Simulation summary

cyclo[CH(SiH3)CHCHCHCH]* on Co/Si-terminated CoSi(100) | rev-vdW-DF2 (remark: this method missed its lab check on binding energies; some starts fell apart, so it may be short-lived) | harmonic free energy of adsorption at 10 Pa and 200 °C: -0.71 eV | harmonic free energy of adsorption at 10 Pa and 300 °C: -0.42 eV | harmonic free energy of adsorption at 10 Pa and 400 °C: -0.13 eV
polar Pca2₁ phase of HfO2 with 6.25 cat.% Ce, (001)-oriented film at 0% epitaxial strain, biaxial, one Hf30Ce2O64 special quasirandom structure, uniform switching through the t-phase | DFT (r2SCAN) (remark: not checked against measurements) | energy difference between the reversed and initial states at fixed dopant positions: 3.2 meV per formula unit | c-axis spontaneous polarization, half the polarization change on switching: 49.5 μC/cm²
amorphous Si3N4 with 4.3 NH2 and 4.3 NH per nm², reaction N-H* + Ru(EtCp)2 → N-Ru(EtCp)* + EtCpH (Ru(EtCp)2 = bis(ethylcyclopentadienyl)ruthenium) at a full inhibitor layer of butanoic acid (bound by nPrCOOH + NH2* → C4H7O2* + NH3; 4.3 per nm²), 1.16 nm² cell, gas at 10 Pa | transition-state theory on HSE06-D3(BJ)//r2SCAN+rVV10 (remark: not checked against measurements; from a constrained structure, not a true saddle; its edge-sharing tetrahedra may be unusually reactive; one patch of a glass that a learned potential made; the final products' energy is unknown; the slab has a lower form; with estimated vibrations) | log10 of the net rate per site in s⁻¹ at 150 °C, ignoring competing reactions: -69.2 | log10 of the net rate per site in s⁻¹ at 250 °C, ignoring competing reactions: -56.2 | log10 of the net rate per site in s⁻¹ at 350 °C, ignoring competing reactions: -47.4
the gas-phase dissociative electron attachment e⁻ + OiPr → iPr⁻ + O, parent molecule: isopropoxyl radical | B2GP-PLYP-D3(BJ)//ωB97X-D3(BJ) (remark: not checked against measurements) | Eth (thermochemical, 0 K): 4.14 eV
amorphous In-Ga-Zn-O (In:Ga:Zn = 1:2:1), O atom (bonded to 2 Ga and 1 Zn at 1.85 to 2.04 Å), defect-free quenched configuration #4 | r2SCAN with semicore states (remark: such values missed their lab check; a learned potential made the glass) | ¹⁷O C_Q: 4.47 MHz
cobalt (space group P6_3/mmc, No. 194), Pd_Co at the prismatic ⟨a⟩ edge dislocation, b = 1/3⟨11-20⟩, ξ ∥ [0001], gliding on (1-100), periodic images of the defect 8.2 Å apart along the line | RPBE (remark: the same calculation in r2SCAN missed its lab check in other metals) | binding energy to the dislocation (positive = attractive): 0.82 eV
monoclinic (P21/c) HfO2 with Y on 12.5% of the cation sites and compensating vacancies on 3.12% of the O sites, with the dopants filling adjacent cation planes in turn, normal to the polar phase's a axis, stress-free, Hf28Y4O62 cell | HSE06 on r2SCAN+rVV10 geometries (remark: not checked against measurements) | E_HOMO − E_HOMO(polar Pca2_1 phase), anion-aligned: -0.05 eV | conduction-band-minimum shift from the polar Pca21 phase's value, anion-aligned: -0.36 eV
adsorbed Mo monomer on a pseudomorphic Rh double layer on Ru(0001) | RPBE (remark: the same calculation in r2SCAN+rVV10 missed its lab check on metal adatoms; the added element's arrangement is assumed) | E_ads (vs. isolated atom, negative = bound): -4.773 eV
gaseous ZrCl3(OH2), name: aquatrichlorozirconium | ωB97M-V//ωB97X-D3(BJ) (remark: not checked against measurements) | adiabatic ionization energy: 6.46 eV
hafnium silicate (space group I4_1/amd, No. 141), interstitial ruthenium | r2SCAN with HSE06 band edges (remark: a lower state may be missing; the carriers may be the host's own; a charge may not be stable) | minimum stable charge state: -4 e
a-InGaZnO4 at a low density of 5.53 g/cm³, O atom (bonded to 2 In, 1 Ga and 1 Zn at 1.84 to 2.38 Å), defect-free quenched configuration #7 | DFT (r2SCAN) (remark: such values missed their lab check; a learned potential made the glass) | ¹⁷O C_Q: -2.63 MHz | quadrupolar asymmetry: 0.57
Mo (space group Im-3m), jump of one solute Ga atom into a neighboring Mo vacancy, 2.73 Å jump with fractional vector 0.5, 0.5, 0.5 | RPBE (remark: not checked against measurements) | activation barrier for the jump: 0.33 eV
Pca2_1 ZrO2 (100) slab in vacuum (6 cation layers), polarization axis c, +1.5% applied biaxial strain, adsorbate-free | HSE06 on r2SCAN+rVV10 geometries (remark: not checked against measurements; it may have no barrier to the lower form; only metastable) | surface energy γ (mean of both faces, relative to the equally strained crystal): 1.4 J/m^2 | relative energy (unstrained monoclinic P21/c bulk taken as zero): 463.4 meV per cation | size of the vacuum-level shift from one face to the other: 0.00 eV
w-Al0.75Sc0.25N:La with La at 8.33% of cation sites, (0001) film, biaxial strain ε = +1%, one quasi-random cation arrangement in an Al32Sc12La4N48 cell | DFT (PBEsol) (remark: not checked against measurements) | static relative permittivity εr normal to c at constant strain: 11.56 | static dielectric constant along c at fixed strain: 16.47
molecule of C5H11NO2S in an aqueous environment, singlet, protonated at amine N; ligand, in any protonation state: L-methioninate | B3LYP-D4/C-PCM with no outer waters | maximum harmonic vibrational wavenumber: 3508 cm-1
gaseous SnMe2Br⁺, singlet, cation of: bromodimethyltin | ωB97X-D3(BJ) | Hirshfeld charge on Sn: 0.82 e | Hirshfeld fragment charge per coordinated methyl group: 0.09 e | Hirshfeld charge on Br: 0.00 e
amorphous In-Ga-Zn oxide (In:Ga:Zn = 5:1:6), O atom (bonded to 2 In and 2 Zn; 2.83 Å from the defect) at an O vacancy (charge 0; the missing O was bonded to 1 In, 1 Ga and 2 Zn; nearest metals Ga at 1.7 Å, In at 1.8 Å, Zn at 1.9 Å, Zn at 2.8 Å and Zn at 2.9 Å) | LAK on r2SCAN geometries (remark: such values missed their lab check; a learned potential made the glass) | ¹⁷O C_Q: 1.98 MHz
amorphous TiO2, one H2O molecule, at one cell's lowest site, centred 2.31 Å from the nearest atom of the undisturbed glass, closest contact H to O 1.58 Å, at rest | r2SCAN+rVV10 (remark: a learned potential made the glass; for the intact gas, which may also react with the glass) | overall charge on the molecule by Bader partitioning: 0.03 e | greatest distance between bonded atoms of the molecule: 1.002 Å | maximum host-atom displacement: 0.27 Å | deformation energy of the glass: 0.71 eV
Ge–O bond cleavage in GeF3-OGe(OH)3 (a cluster model of GeO2) by HF together with H3O⁺ in aqueous solution, 3 additional explicit water molecules, 1 M preassociated etchant, associative pathway | PBE0-D3(BJ)/SMD//B3LYP-D4 (remark: this method missed its lab check; in ωB97M-V/SMD it lies below a neighboring minimum, so is no barrier from that side) | free energy of the Ge–O bond-forming transition state TS1 relative to the isolated reactants at 25 °C: 25.3 kJ/mol | ΔG‡ for H transfer via TS3 measured from the separated reactants at 25 °C: -35.0 kJ/mol
2×1-reconstructed Si(001), otherwise H-terminated, reaction SiH2Cl2(g) → SiHCl2* + H* (dissociative adsorption) at neighbouring atoms of two dimers in one row (bare Si and bare Si), lateral cell area of 2.36 nm² | transition-state theory on rev-vdW-DF2//r2SCAN+rVV10 (remark: r2SCAN+rVV10 missed its lab check on barriers; a barrierless path may exist) | log10 of the number of barrier crossings per second per free site from the gas at 1 Torr, 600 °C: 4.4 | log10 of the number of barrier crossings per second per free site from the gas at 1 Torr, 800 °C: 4.0 | log10 of the number of barrier crossings per second per free site from the gas at 1 Torr, 1000 °C: 3.8
amorphous In-Ga-Zn-O (In:Ga:Zn = 2:2:1), Ga atom (bonded to 5 O; 3.77 Å from the defect) at interstitial H (charge -1; as H on metal; nearest metals In at 1.9 Å, In at 2.0 Å, In at 2.2 Å, Zn at 2.9 Å and Ga at 3.2 Å) | DFT (r2SCAN) (remark: not checked against measurements; a learned potential made the glass; usually not the lowest form at this charge; without the cell's charged background, about 0.2 eV higher per unit of positive charge; with the core hole its sign may differ) | initial-state Ga 1s core-level shift (CLS) from the mean Ga binding energy in the defect-free film: -0.47 eV | initial-state contribution to the Ga 1s binding energy shift, referenced to the same atom with no defect present: -0.08 eV
free-standing HfO2 slab (parent phase: tetragonal P42/nmc, orientation: (100), cation layers: 8), indexing cell 3.6 Å × 3.6 Å × 5.2 Å, O-to-NH substitution density of 1 per 37 Å² per side | r2SCAN on r2SCAN+rVV10 geometries (remark: not checked against measurements; the film left that phase as it relaxed, and what it became depends on the search) | area-normalized excess energy ΔE/2A (average of both faces, relative to the crystal and free NH3 and H2O at 0 K): 1.878 J/m^2 | E − E_ref (ref.: bulk monoclinic P21/c with isolated NH3 and H2O at 0 K): 686.2 meV per cation
gaseous InCl(NMe2), name: chloro(dimethylamido)indium | binary-encounter-Bethe (BEB) theory on Hartree-Fock orbitals with an ωB97M-V threshold (remark: not checked against measurements) | maximum total electron ionization cross section σ_max: 15.0 Å² | peak position of the electron-impact ionization cross section: 72 eV
Al2O3 on SiO2 (both amorphous), Al atom (bonded to 1 H at 1.68 Å and 4 O at 1.79 to 1.96 Å; bonded to the added H; 1.6 Å into the amorphous Al2O3 from the interface) at interstitial H (charge -1; 2.2 Å into the amorphous Al2O3 from the interface) in a stack | HSE06 ΔSCF (remark: atoms' shifts narrowly missed their lab check; one small model of the interface; includes a wider rearrangement of the stack; the frozen core made Al's shifts 12% off in test molecules) | Al 2p BE shift vs. the same atom without the defect: -0.80 eV